{"compound": "cubic LiMg", "space_group": "Fd-3m, cubic", "method": "r²SCAN", "E_f [eV atom⁻¹]": -0.03}
{"compound": "vasilite (Pd16S7)", "system": "(1 1 1) surface plane", "method": "r²SCAN", "surface energy σ [J/m2]": 1.07}